First-principles data

With DFT-PBEsol, we obtain for Ag2CdGeTe3S in Cm (Cm ordered phase, 67% dissimilar pairs) a volume of 28.7 Å³ per atom.
With HSE06+D3, we obtain for Mo3S4Se2 in Cm (+3% biaxial strain in (001), no Poisson relaxation) a calculated direct band gap of 1.921 eV, a strain energy of 15.60 meV atom⁻¹ and an average in-plane stress (σxx + σyy)/2 (tensile > 0) of 4.332 GPa.
With TASK, we obtain for Sc6YInAl4N12 in Cm a calculated bandgap energy of 3.29 eV.
Calculations on orthorhombic Bi2Se3 with LAK yield a CBM effective mass of 0.32 mₑ. When Bi2Se3 (R-3m) is measured, the electron mass is 0.16 m_e (density-of-states, from transport, extrapolated to band edge).